LDA run on stack of α-In2Se3-type Ga2Se3 (fourfold side up), α-In2Se3-type Ga2Se3 (fourfold side down) and α-In2Se3-type Ga2Se3 (fourfold side down) (bottom to top) in AcBbA BaAcB AbBcA stacking, site order: bottom to top, uppercase = anion (remark: not checked against measurements; rough, as the gap is nearly or fully closed) finished: V_2 − V_1 (mean electrostatic potential at each layer's atoms, layers numbered from the bottom) = 103.4 mV, V_3 − V_2 (mean electrostatic potential at each layer's atoms, layers numbered from the bottom) = -884.7 mV
optB86b-vdW run on 5-layer stack of BN in Ab Ba Cb Bc Cb stacking, site order: bottom to top, uppercase = anion (remark: not checked against measurements) finished: V_2 − V_1 (mean electrostatic potential at each layer's atoms, layers numbered from the bottom) = 19.3 mV, V_3 − V_2 (mean electrostatic potential at each layer's atoms, layers numbered from the bottom) = -139.6 mV, V_4 − V_3 (mean electrostatic potential at each layer's atoms, layers numbered from the bottom) = -3.3 mV, V_5 − V_4 (mean electrostatic potential at each layer's atoms, layers numbered from the bottom) = -23.9 mV
HSE06 on r2SCAN+rVV10 geometries run on 4L WSe₂ with the stacking sequence AbA/BcB/CaC/AcA, site order: bottom to top, uppercase = anion (remark: not checked against measurements) finished: V_2 − V_1 (mean electrostatic potential at each layer's atoms, layers numbered from the bottom) = -37.3 mV, V_3 − V_2 (mean electrostatic potential at each layer's atoms, layers numbered from the bottom) = -45.3 mV, V_4 − V_3 (mean electrostatic potential at each layer's atoms, layers numbered from the bottom) = -8.1 mV
r2SCAN+rVV10 run on stack of α-In2Se3 (fourfold side up), α-In2Se3 (fourfold side down) and α-In2Se3 (fourfold side down) (bottom to top) in AcBbA CbBaC AbBcA stacking, site order: bottom to top, uppercase = anion (remark: not checked against measurements; rough, as the gap is nearly or fully closed) finished: V_2 − V_1 (mean electrostatic potential at each layer's atoms, layers numbered from the bottom) = 153.3 mV, electron transfer into layer 2 from the underlying layer 1 = -3.04 ×10¹² cm⁻², V_3 − V_2 (mean electrostatic potential at each layer's atoms, layers numbered from the bottom) = -1017.7 mV, electron transfer into layer 3 from the underlying layer 2 = -7.88 ×10¹² cm⁻²
r2SCAN+rVV10 run on 4-layer stack of InSe in AbbA CaaC AbbA BccB stacking, site order: bottom to top, uppercase = anion (remark: not checked against measurements) finished: V_2 − V_1 (mean electrostatic potential at each layer's atoms, layers numbered from the bottom) = 15.8 mV, electron transfer into layer 2 from the underlying layer 1 = -0.45 ×10¹² cm⁻², V_3 − V_2 (mean electrostatic potential at each layer's atoms, layers numbered from the bottom) = -1.4 mV, electron transfer into layer 3 from the underlying layer 2 = 0.32 ×10¹² cm⁻², V_4 − V_3 (mean electrostatic potential at each layer's atoms, layers numbered from the bottom) = -14.9 mV, electron transfer into layer 4 from the underlying layer 3 = 0.42 ×10¹² cm⁻²
LDA run on 5-layer stack of MoS2 in AbA BcB CbC BaB AcA stacking, site order: bottom to top, uppercase = anion (remark: not checked against measurements) finished: V_2 − V_1 (mean electrostatic potential at each layer's atoms, layers numbered from the bottom) = -68.8 mV, V_3 − V_2 (mean electrostatic potential at each layer's atoms, layers numbered from the bottom) = -1.9 mV, V_4 − V_3 (mean electrostatic potential at each layer's atoms, layers numbered from the bottom) = -80.7 mV, V_5 − V_4 (mean electrostatic potential at each layer's atoms, layers numbered from the bottom) = -96.0 mV
optB86b-vdW run on 5-layer stack of WS2 in AbA CaC AbA BaB AcA stacking, site order: bottom to top, uppercase = anion (remark: not checked against measurements) finished: V_2 − V_1 (mean electrostatic potential at each layer's atoms, layers numbered from the bottom) = 64.0 mV, V_3 − V_2 (mean electrostatic potential at each layer's atoms, layers numbered from the bottom) = -57.2 mV, V_4 − V_3 (mean electrostatic potential at each layer's atoms, layers numbered from the bottom) = -0.7 mV, V_5 − V_4 (mean electrostatic potential at each layer's atoms, layers numbered from the bottom) = -63.7 mV
LDA run on an 8-layer stack of MoSe2 in AbA BcB CaC AbA BcB CaC AbA BcB stacking, sites lettered from the bottom, anions in capitals (remark: not checked against measurements) finished: V_2 − V_1 (mean electrostatic potential at each layer's atoms, layers numbered from the bottom) = -53.7 mV, V_3 − V_2 (mean electrostatic potential at each layer's atoms, layers numbered from the bottom) = -69.0 mV, V_4 − V_3 (mean electrostatic potential at each layer's atoms, layers numbered from the bottom) = -68.9 mV, V_5 − V_4 (mean electrostatic potential at each layer's atoms, layers numbered from the bottom) = -68.9 mV, V_6 − V_5 (mean electrostatic potential at each layer's atoms, layers numbered from the bottom) = -68.9 mV, V_7 − V_6 (mean electrostatic potential at each layer's atoms, layers numbered from the bottom) = -69.0 mV
rev-vdW-DF2 with spin-orbit coupling run on 3-layer stack of MoSi2N4 in AbBcBbA CaAbAaC AcCbCcA stacking, site order: bottom to top, uppercase = anion (remark: not checked against measurements) finished: V_2 − V_1 (mean electrostatic potential at each layer's atoms, layers numbered from the bottom) = -127.4 mV, V_3 − V_2 (mean electrostatic potential at each layer's atoms, layers numbered from the bottom) = -4.0 mV
rev-vdW-DF2 with spin-orbit coupling run on 3-layer stack of GaSe in AbbA BccB CbbC stacking, site order: bottom to top, uppercase = anion (remark: not checked against measurements) finished: V_2 − V_1 (mean electrostatic potential at each layer's atoms, layers numbered from the bottom) = -14.8 mV, V_3 − V_2 (mean electrostatic potential at each layer's atoms, layers numbered from the bottom) = -10.4 mV
LDA run on 4-layer stack of GaS in AbbA BccB CaaC AbbA stacking, site order: bottom to top, uppercase = anion (remark: not checked against measurements) finished: V_2 − V_1 (mean electrostatic potential at each layer's atoms, layers numbered from the bottom) = -17.6 mV, V_3 − V_2 (mean electrostatic potential at each layer's atoms, layers numbered from the bottom) = -23.3 mV, V_4 − V_3 (mean electrostatic potential at each layer's atoms, layers numbered from the bottom) = -29.2 mV
rev-vdW-DF2 with spin-orbit coupling run on 4-layer stack of H-MoTe2 in AbA BcB AbA BcB stacking, site order: bottom to top, uppercase = anion (remark: not checked against measurements) finished: V_2 − V_1 (mean electrostatic potential at each layer's atoms, layers numbered from the bottom) = -45.1 mV, V_3 − V_2 (mean electrostatic potential at each layer's atoms, layers numbered from the bottom) = 51.6 mV, V_4 − V_3 (mean electrostatic potential at each layer's atoms, layers numbered from the bottom) = -62.1 mV